Simulation summary

crystal	case	method	remark	result
otherwise hydrogen-terminated silicon (001)-(2×1) with one germanium atom just below the adsorption site	reaction Si2H6(g) → SiH3* + SiH3* (dissociative adsorption) at the two atoms of one dimer (bare Si and bare Si), 2.36 nm² simulation cell	transition-state theory on rev-vdW-DF2//r2SCAN+rVV10	r2SCAN+rVV10 missed its lab check on barriers	log10 of the rate constant of crossing the barrier in s⁻¹ (from the adsorbed state, 800 °C) 10.2; log10 of the rate constant of crossing the barrier in s⁻¹ (from the adsorbed state, 1000 °C) 10.6
H-terminated Si(001)-(2×1)	reaction AsH3(g) + H* → AsH2* + H2(g) (exchange with a surface group; the two bonds swap partners) at a surface Si atom, 2.36 nm² simulation cell	transition-state theory on HSE06-D3(BJ)//r2SCAN+rVV10	not checked against measurements	log10 of the rate constant of crossing the barrier in s⁻¹ (from the adsorbed state, 800 °C) 2.7
HfF4(100) slab with one more HfF4 unit	ligand transfer F* + Hhfac → hfac* + HF, which hands hfac to the added Hf atom (originally bonded to 6 F), in-plane supercell area: 1.52 nm2	transition-state theory on r2SCAN+rVV10	this method missed its lab check on barriers; a lower path may exist; the products lie above the transition state	log10 of the rate constant of crossing the barrier in s⁻¹ (from the adsorbed state, 150 °C) 3.1; log10 of the rate constant of crossing the barrier in s⁻¹ (from the adsorbed state, 250 °C) 5.0; log10 of the rate constant of crossing the barrier in s⁻¹ (from the adsorbed state, 350 °C) 6.2
amorphous SiO2 with 4.1 OH/nm²	reaction O-H* + SiH4 → O-SiH3* + H2 (first ligand exchange), 1.45 nm² simulation cell	transition-state theory on HSE06-D3(BJ)//r2SCAN+rVV10	r2SCAN+rVV10 missed its lab check on barriers; one patch of a glass that a learned potential made	log10 of the rate constant of crossing the barrier in s⁻¹ (from the adsorbed state, 300 °C) -2.1; log10 of the rate constant of crossing the barrier in s⁻¹ (from the adsorbed state, 400 °C) -0.2
otherwise H-covered (0001) surface of 4H-SiC	reaction C2H5* → H* + C2H4(g) (β-hydride elimination; the group's β H atom goes to the Si atom that bore the alkyl) at two neighbouring top atoms (Si-C2H5 and Si-H), 0.98 nm² simulation cell	transition-state theory on HSE06-D3(BJ)//r2SCAN+rVV10	not checked against measurements	log10 of the rate constant of crossing the barrier in s⁻¹ (1100 °C) -0.3; log10 of the rate constant of crossing the barrier in s⁻¹ (1350 °C) 1.8; log10 of the rate constant of crossing the barrier in s⁻¹ (1600 °C) 3.4
hydroxylated (0001) surface of α-Al2O3 with a bridging OH density of 15.3 nm⁻²	reaction O-H* + O-SiH3* → (O)2SiH2* + H2 (later ligand exchange; following O-H* + SiH3(NiPr2) → O-SiH3* + HNiPr2; the grafted Si is bonded to one O of the surface), 1.37 nm² simulation cell	transition-state theory on ωB97M-V//r2SCAN+rVV10	r2SCAN+rVV10 missed its lab check on barriers	log10 of the rate constant of crossing the barrier in s⁻¹ (100 °C) -6.7; log10 of the rate constant of crossing the barrier in s⁻¹ (200 °C) -2.7; log10 of the rate constant of crossing the barrier in s⁻¹ (300 °C) -0.1; log10 of the rate constant of crossing the barrier in s⁻¹ (400 °C) 1.7
clean Si(001)-2×1, strained by −1.5% in its plane	reaction Sn (second layer) + Si (top layer) → Sn (top layer) + Si (second layer) (direct exchange between the top two layers; the two bonded atoms swap places directly, with no adatom or vacancy to help), 2.29 nm² cell	transition-state theory on rev-vdW-DF2//r2SCAN+rVV10	not checked against measurements; a bare dimer is flat rather than buckled in some state; a spin crossing wasn't calculated; a structure isn't fully relaxed; its electronic state is in doubt	log10 of the rate constant of crossing the barrier in s⁻¹ (400 °C) 8.5; log10 of the rate constant of crossing the barrier in s⁻¹ (600 °C) 9.6; log10 of the rate constant of crossing the barrier in s⁻¹ (800 °C) 10.3; log10 of the rate constant of crossing the barrier in s⁻¹ (1000 °C) 10.8
AlN(10-10) with NH2 on every surface Al and H on every surface N, one per atom	reaction N-H* + TiCl4 → N-TiCl3* + HCl (first ligand exchange), 0.93 nm² simulation cell	transition-state theory on r2SCAN+rVV10	this method missed its lab check on barriers; other bonds change too; the products lie above the transition state	log10 of the rate constant of crossing the barrier in s⁻¹ (from the adsorbed state, 100 °C) 6.2; log10 of the rate constant of crossing the barrier in s⁻¹ (from the adsorbed state, 200 °C) 7.5; log10 of the rate constant of crossing the barrier in s⁻¹ (from the adsorbed state, 300 °C) 8.3; log10 of the rate constant of crossing the barrier in s⁻¹ (from the adsorbed state, 400 °C) 8.9
hydrogen-covered Si(001)-(2×1) surface, apart from the reaction site, with one gallium atom in the nearest equivalent top-layer site that has no bond to the reaction site	reaction SiHCl3(g) → SiHCl2* + Cl* (dissociative adsorption) at the two atoms of one dimer (bare Si and bare Si), Ga left uncapped by H, simulation cell 2.36 nm² in area	transition-state theory on HSE06-D3(BJ)//r2SCAN+rVV10	r2SCAN+rVV10 missed its lab check on barriers	log10 of the rate constant of crossing the barrier in s⁻¹ (from the adsorbed state, 800 °C) 10.9; log10 of the rate constant of crossing the barrier in s⁻¹ (from the adsorbed state, 1000 °C) 11.1
hydroxylated m-HfO2(-111) with 2.3 terminal and 2.3 bridging OH groups per nm²	reaction O-H* + Hf(NEtMe)4 → O-Hf(NEtMe)3* + HNEtMe (first ligand exchange), 1.31 nm² simulation cell	transition-state theory on HSE06-D3(BJ)//r2SCAN+rVV10	r2SCAN+rVV10 missed its lab check on barriers; a lower path may exist	log10 of the rate constant of crossing the barrier in s⁻¹ (from the adsorbed state, 100 °C) 11.3; log10 of the rate constant of crossing the barrier in s⁻¹ (from the adsorbed state, 200 °C) 11.6; log10 of the rate constant of crossing the barrier in s⁻¹ (from the adsorbed state, 300 °C) 11.8; log10 of the rate constant of crossing the barrier in s⁻¹ (from the adsorbed state, 400 °C) 11.9
clean Si(001)-2×1, strained by −3.0% in its plane, with its top layer of Sb	reaction 2 Sb (top layer) → Sb2(g) + a dimer vacancy (desorption of a group V dimer) at the two atoms of one dimer (bare Sb and bare Sb), 2.22 nm² simulation cell	transition-state theory on rev-vdW-DF2//r2SCAN+rVV10	not checked against measurements; for the first to leave a perfect terrace; the products lie above the transition state	log10 of the rate constant of crossing the barrier in s⁻¹ (400 °C) -3.2; log10 of the rate constant of crossing the barrier in s⁻¹ (600 °C) 1.0; log10 of the rate constant of crossing the barrier in s⁻¹ (800 °C) 3.6; log10 of the rate constant of crossing the barrier in s⁻¹ (1000 °C) 5.4
β-Si3N4(0001) with 6.0 × 10¹⁴ F/cm² and 6.0 × 10¹⁴ NH/cm²	etch step (*N)2(*NH)SiF + HF(g) + NH3(g) → (*N)2SiF2···*NH2 + NH3(g) (HF adding across the Si-N back bond (to *NH), with NH3 as the proton's relay), lateral cell size: 1.50 nm²	transition-state theory on HSE06-D3(BJ)//r2SCAN+rVV10 with a ωB97M-V cluster correction	r2SCAN+rVV10 missed its lab check on barriers; the products lie above the transition state	log10 of the rate constant of crossing the barrier in s⁻¹ (from the adsorbed state, 25 °C) -9.9; log10 of the rate constant of crossing the barrier in s⁻¹ (from the adsorbed state, 250 °C) -0.9; log10 of the rate constant of crossing the barrier in s⁻¹ (from the adsorbed state, 600 °C) 3.8
Ge(100)-(2×1):H with one H per dimer atom	etch step (*Ge)2(*GeH)GeF + HF(g) + NH3(g) → (*Ge)2GeF2 + *GeH2 + NH3(g) (HF breaking the Ge-Ge dimer bond, with NH3 as the proton's relay), lateral cell size: 1.28 nm²	transition-state theory on rev-vdW-DF2//r2SCAN+rVV10	r2SCAN+rVV10 missed its lab check on barriers	log10 of the rate constant of crossing the barrier in s⁻¹ (from the adsorbed state, 25 °C) 0.5; log10 of the rate constant of crossing the barrier in s⁻¹ (from the adsorbed state, 250 °C) 5.5; log10 of the rate constant of crossing the barrier in s⁻¹ (from the adsorbed state, 600 °C) 8.2